h-BN, C–Mg complex (C_B–Mg_B), at the measured lattice, charge +1, spin 1/2, about C1 symmetry, nucleus: N with 2 B at 1.42 to 1.43 Å and 1 Mg at 1.97 Å, with the most spin | HSE06 hybrid DFT | smallest-magnitude principal value of the ¹⁴N hyperfine tensor 15.3 MHz | intermediate-magnitude principal value of the ¹⁴N hyperfine tensor 17.0 MHz | largest-magnitude principal value of the ¹⁴N hyperfine tensor 104 MHz | core spin-polarisation contribution to the ¹⁴N Fermi contact term -28.8 MHz